DFT results

We ran HSE06 hybrid DFT on a MnGe<sub>2</sub>(100) slab in I4/mcm, tetragonal (11.7 Å thick film) and found that its magnetization M is 1.1 Bohr magnetons per atom.

When TiSi<sub>3</sub>O<sub>8</sub> in Pmmm, orthorhombic is calculated with DD-RSH-CAM, the theoretical widest band gap in the vicinity of the Fermi level is 4.179 eV and the theoretical energy gap between occupied and unoccupied states is 4.179 eV.

We ran rev-vdW-DF2 on Hf<sub>2</sub>Si (dihafnium silicide) in P-62m, hexagonal and found that its density of states within about 0.4 eV of the Fermi energy is 0.520 states/eV per atom.

When a Sc<sub>4</sub>PtAu<sub>2</sub>Zn(11-20) slab in R-3m, rhombohedral (11.7 Å thick film) is calculated with GGA-PBEsol, the density of states within about 0.2 eV of the Fermi energy is 0.795 states/eV per atom.

When an ultrathin sheet of NpO<sub>2</sub>F<sub>2</sub> (neptunyl fluoride) in R-3m, rhombohedral (1-layer) is calculated with HISS, the ionisation energy is 11.0 eV.

When Zn<sub>12</sub>Sb<sub>5</sub>As<sub>3</sub>O<sub>24</sub> in P1, triclinic is calculated with r2SCAN meta-GGA, the formation energy is -1.5 eV atom⁻¹.

We ran PBEsol+U on Cs2InCrI6 in Fm-3m (remark: not the ground state) and found that its magnetization M is 0.3 Bohr magnetons per atom.

We ran r2SCAN meta-GGA on Y<sub>3</sub>Ir<sub>2</sub>AgIn<sub>3</sub> in P31m, trigonal and found that its density of states within about 0.4 eV of the Fermi energy is 0.577 states/eV per atom.